Computed values

Within SCAN, a substitutional molybdenum dopant (Mo_V) in V (vanadium) [No. 229] (1/32 substitution) is found to have a density of states within about 0.4 eV of the Fermi level of 1.539 states/eV per atom.
Within r²SCAN, a nitrogen-on-carbon substitution (NC) in TiNbAlC [No. 187] (dopant: N, 25%) is found to have a density of states within about 0.4 eV of the Fermi level of 0.353 states/eV per atom.
Within r²SCAN, ThGa [Pnma] is found to have a density of states within about 0.4 eV of the Fermi level of 0.818 states/eV per atom.
Within GGA-PBEsol, a hafnium-on-titanium substitution (HfTi) (site 2 of 2) in Ti₃MoSi₈ [No. 5] (1/15 substitution) is found to have a density of states within about 0.4 eV of the Fermi level of 0.409 states/eV per atom.
Within GGA-PBE, Zn substituting for Al (site 3 of 5) in WMoAl10 [P312] (1 in 30) is found to have a density of states within about 0.4 eV of the Fermi level of 0.204 states/eV per atom.
Neutral antisite rhodium on the silicon sublattice (RhSi) (5-fold site) in LaRhSi₃ [No. 107] (cell size N_atoms = 25) was studied in r²SCAN, where its density of states within about 0.4 eV of the Fermi level equals 0.322 states/eV per atom.
A copper-on-gold substitution (CuAu) in purple plague (AuAl₂) [No. 225] (1/16 substitution) was studied in GGA-PBEsol (remark: doubtful), where its density of states within about 0.4 eV of the Fermi level equals 0.334 states/eV per atom.
Within PBE+D3(BJ), a neutral platinum vacancy (VPt) in 1T-platinum diselenide [No. 164] (biaxially strained by +1.5% in the (0001) plane, cell of 27 atoms) (remark: doubtful: the average over energy may be far from the value at the Fermi level itself, and can even change the other way) is found to have a density of states within about 0.4 eV of the Fermi level of 0.298 states/eV per atom.